Simulation summary

Fe13Ga3 (Amm2, No. 38) by r²SCAN => B_0 155 GPa
AuBe2 (Fd-3m, No. 227) by r²SCAN+rVV10 => B_0 164 GPa